Computed values

1. neutral complex [MoO(C2H3O2)(OH)2(H2O)2] in water, distorted octahedral, doublet, ligand bound by 1 carboxyl O; ligand, in any protonation state: acetate: B3LYP-D4/C-PCM with no outer waters bond length from Mo to the ligand's carboxyl O 2.064 Å, bond length from Mo to oxo 1.688 Å, shortest bond length from Mo to hydroxide 1.916 Å, longest bond length from Mo to hydroxide 1.941 Å, shortest bond length from Mo to water 2.212 Å, longest bond length from Mo to water 2.407 Å